When the complex formed by a substitutional Si impurity at the Zr site and a substitutional Ta impurity at the Zr site in monoclinic O$_{2}$Zr (charge 0, spin 1/2, about C1 symmetry, nucleus: O with 3 Zr at 2.07 to 2.17 Å, 2.8 Å from the atom with the most spin) is calculated with r2SCAN on HSE06 geometries (remark: this charge is never the stable one; in a test radical the isotropic part was over 25% off the all-electron value), the isotropic hyperfine interaction with the oxygen-17 nucleus is -28.9 MHz and the anisotropic part b of the ¹⁷O hyperfine interaction (A∥ = a$_{iso}$ + 2b) is -2.68 MHz.
When the reaction Al(N(CH3)2)2F* → Al(N(CH3)2)2* + F* on Al-terminated D023-ZrAl3(110) is calculated with r2SCAN+rVV10//rev-vdW-DF2 (remark: this method puts whole depositions too far uphill), the reaction energy with each species adsorbed separately is 0.39 eV.
When the transition state of the gas-phase oxidative addition RhCl3 + CH3CH2I → Rh(C2H5)Cl3I (singlet path) is calculated with ωB97X-D3(BJ), the d(C–I) of the breaking bond is 2.67 Å, the breaking-bond C-I MBO is 0.38, the distance between the Rh and C atoms of the bond being made is 2.07 Å, the Mayer bond order (MBO) of the Rh–C bond being formed is 0.69, the distance between the Rh and I atoms of the bond being made is 2.62 Å and the Mayer bond order (MBO) of the Rh–I bond being formed is 0.83.
When an O atom (bonded to 3 Ga; 2.78 Å from the defect) at an O vacancy (charge +2; the missing O was bonded to 3 Ga; nearest metals Ga at 1.8 Å, Ga at 2.3 Å, Ga at 2.4 Å, Ga at 2.5 Å and In at 3.5 Å) in amorphous In-Ga mixed oxide with a molar In-to-Ga ratio of 1:5 is calculated with r²SCAN (remark: such values missed their lab check; a learned potential made the glass), the ¹⁷O QCC (C_Q) is 4.33 MHz and the quadrupole asymmetry parameter η is 0.27.
When gaseous Ge(NH2)(dmamp) (name: amido(1-dimethylamino-2-methyl-2-propoxo)germanium) is calculated with binary-encounter-Bethe (BEB) theory on G0W0 levels//ωB97X-D3(BJ) (remark: not checked against measurements), the total ionization cross section at an incident electron energy of 50 eV is 26.9 Å², the total ionization cross section at an incident electron energy of 70 eV is 28.4 Å², the total ionization cross section at an incident electron energy of 100 eV is 27.6 Å², the total ionization cross section at an incident electron energy of 200 eV is 21.8 Å², the total ionization cross section at an incident electron energy of 500 eV is 12.7 Å² and the total ionization cross section at an incident electron energy of 1000 eV is 7.71 Å².
When Ru(C2H5)Cp(CO)2 adsorbed on Ru(10-15) precovered with 8.9 O per nm² (1.69 nm² cell) is calculated with rev-vdW-DF2 (remark: this method missed its lab check on clean surfaces; the layer rearranges into a higher form than its reference, and a lower one may exist; the layer has a lower arrangement that the search missed; the search may have missed a lower arrangement of the layer), the chemisorption or physisorption energy (negative if bound) is -1.95 eV.
We ran optB88-vdW//rev-vdW-DF2 on Al(CH$_{3}$CH(CH$_{2}$)CH$_{3}$)3* → Al(CH$_{3}$CH(CH$_{2}$)CH$_{3}$)2* + CH$_{3}$CH(CH$_{2}$)CH$_{3}$* on the mixed Al/Sc-terminated (111) surface of Al$_{3}$Sc with 6.9 Cl/nm² preadsorbed (2.03 nm² cell) (remark: the same calculation in rev-vdW-DF2 missed its lab check on clean surfaces' barriers; the layer rearranges into a higher form than its reference, and a lower one may exist) and found that its activation energy from the adsorbed reactant is 0.82 eV.
We ran HSE06 on r2SCAN geometries on a Zn atom (neighbours O at 1.89, 1.90 and 1.95 Å; nearest metal Zn at 2.83 Å; 2.84 Å from the defect) at an O vacancy (charge +2; the missing O was bonded to 4 Zn; nearest metals Zn at 2.2 Å, Zn at 2.6 Å, Zn at 2.8 Å, Ga at 3.1 Å and Zn at 3.3 Å) in amorphous Ga-Zn mixed oxide with a molar Ga-to-Zn ratio of 1:2 (remark: such values missed their lab check; a learned potential made the glass; includes a lasting rearrangement of the glass) and found that its nuclear quadrupole coupling constant C_Q of ⁶⁷Zn is 45.4 MHz and its quadrupole asymmetry parameter η is 0.23.